DFT results

| formula | space group | method | shear modulus [GPa] | Young's modulus [GPa] |
|---|---|---|---|---|
| monoclinic VKO2 | C2/m | r²SCAN+U | 72 | 180 |
| Ca2YAgTe4 | I4/mmm | r²SCAN+rVV10 | 24 | 62 |
| spinel Cd2SiO4 | - | r²SCAN+rVV10 | 61 | 165 |
| monoclinic Cd4Te2SeS | Pm | r²SCAN+rVV10 | 14 | 37 |
| BiAsO4 | C2/c | r²SCAN | 78 | 199 |
| RuPt4 | R-3m | r²SCAN | 70 | 195 |
| hexagonal NbNaTe2 | P63/mmc | r²SCAN+rVV10 | 34 | 83 |
| orthorhombic WScC2 | Pnma | r²SCAN | 125 | 317 |
| monoclinic AlCuF4 | P21/c | r²SCAN | 23 | 55 |
| tetragonal Mg6Th4Na2CsP6N4F | I4/mmm | r²SCAN | 31 | 79 |
| Ti3Hg2C2 | R-3m | r²SCAN | 62 | 161 |
| trigonal Mn13Ge2I24 | P-31c | r²SCAN+U+rVV10 | 9 | 23 |